Simulation summary

## AlN(0001) face with θ_OH = 3/4 and θ_H2O = 1/4 on the topmost Al sites, etch step *Al + *OH + HCl(g) → *Al-Cl + H2O(g) (HCl turning OH into H2O), simulation box with 1.00 nm² in-plane area
r2SCAN+rVV10 results
remark: other bonds change too; the polar slab has an unscreened field; the surface is metastable, as it has a lower form
Al-Cl distance in the product between the atoms that were meant to bond: 3.79 Å